First-principles data

## Zr2PdAl in P4/mmm, Hf substituting for Zr, 1 in 16
r²SCAN+rVV10 results
average DOS within approximately ±0.4 eV of the Fermi level: 0.707 states/eV per atom

## LaNiO6At in P312, neutral H interstitial, 27-atom cell, from the pure elements
r²SCAN+rVV10 results
E_f: 2.20 eV

## Mg-Mn-Au compound MgMnAu2 in P4/mmm, vanadium-on-Mn substitution, 1 of 8 replaced
DFT (PBEsol) results
spin polarisation near the Fermi level: -6.76 %
highest spin magnetic moment among all atomic sites: 3.925 μ_B

## Ga2AlPAs2 in C2, Ge substituting for Ga (next to 3 As and 1 P), 1 in 12
DFT (r2SCAN) results
calculated maximum gap around the Fermi energy: 1.058 eV
calculated gap between the highest occupied and lowest unoccupied levels: 0.000 eV

## yttrium nickel bromide Y6NiBr10 in P-1, (010)-oriented surface, thickness t = 8.1 Å
HISS results
ionisation energy: 4.28 eV

## zirconium ruthenium oxide Zr3RuO in Cmcm, (110)-oriented surface, thickness t = 9.4 Å
DFT (r2SCAN) results
electron work function: 3.32 eV

## NaBa3SrTa3O12 in R-3m
hybrid DFT (HSE06) results
remark: doubtful: the cell and its end members may not have kept one structure
alloy formation enthalpy from the Im-3m parent compounds NaBa4Ta3O12 and NaSr4Ta3O12: 1.712 meV/atom

## orthorhombic perovskite scandium aluminate, Ta-on-Al substitution (Ta_Al), 1 of 8 replaced
WC results
total magnetic moment per cell: 2 μ_B

## Rh-Pd compound RhPd5 in Cmmm
hybrid DFT (HSE06) results
average DOS within approximately ±0.2 eV of the Fermi level: 1.194 states/eV per atom

## MgCu2-type YbPt2, neutral missing Yb atom (V_Yb), 24-site supercell
DFT (LDA) results
average DOS within approximately ±0.4 eV of the Fermi level: 3.997 states/eV per atom

## Ir-Au compound IrAu8 in I4/mmm, (110)-oriented surface, thickness t = 18.2 Å
DFT (LDA) results
electron work function: 5.13 eV

## IrRhZnAl in F-43m, (110) surface, 4.2 Å film
r²SCAN+SOC results
average DOS within approximately ±0.2 eV of the Fermi level: 0.792 states/eV per atom

## Y3BiO6 in R-3, In substituting for Y, 1 in 12
DFT (r2SCAN) results
calculated maximum gap around the Fermi energy: 2.963 eV
calculated gap between the highest occupied and lowest unoccupied levels: 2.963 eV

## cubic BAs in F-43m
QSGW results
median photon energy of the optical transitions: 6.437 eV

## hafnium titanium molybdenum carbide HfTi3Mo4C8 in P-1
DFT (PBEsol) results
average DOS within approximately ±0.4 eV of the Fermi level: 0.329 states/eV per atom

## Sc2Bi2Sb2Te9 in Cm, sheet, 2 layers
HSE03 results
calculated band-gap energy: 1.09 eV